First-principles data

1. HfZrO$_{4}$ (HZO) in Pc, no. 7, neutral hafnium interstitial, 24-atom cell, from the pure elements: r²SCAN (remark: doubtful: it includes the strain energy of another functional's geometry) defect formation energy 5.0 eV
2. BaZnAsF in P4/nmm, neutral As vacancy, 32-atom cell, from the pure elements: r²SCAN (remark: doubtful) defect formation energy 3.0 eV
3. CuInSe$_{2}$ (copper indium diselenide) in P-4m2, no. 115, neutral missing selenium atom, 32-atom cell, from the pure elements: r²SCAN defect formation energy 2.2 eV
4. AuAgIn in F-43m, no. 216, neutral missing silver atom, 24-atom cell, from the pure elements: PBEsol defect formation energy 0.6 eV
5. YSc$_{2}$Ga$_{2}$N$_{5}$ in R-3m, no. 166, neutral interstitial hydrogen atom, 30-atom cell, from the pure elements: LDA (remark: doubtful: it includes the strain energy of another functional's geometry) defect formation energy 0.5 eV
6. SiC (silicon carbide) in Imm2, no. 44, neutral antisite carbon on the silicon sublattice, under +2.25% of biaxial strain in the (110) plane, 32-atom cell, Si-rich: PET-OMat-S (machine-learned potential) defect formation energy 4.4 eV
7. In$_{2}$Ga$_{3}$AlAs$_{6}$ in Pm, no. 6, neutral antisite aluminum on the indium sublattice (site 1 of 2), 24-atom cell, from the pure elements: PBEsol (remark: doubtful) defect formation energy -0.5 eV
8. Li$_{6}$O$_{2}$ClBr in P4/mmm, no. 123, neutral antisite chlorine on the bromine sublattice, 40-atom cell, from the pure elements: rSCAN (remark: doubtful: it includes the strain energy of another functional's geometry) defect formation energy -0.5 eV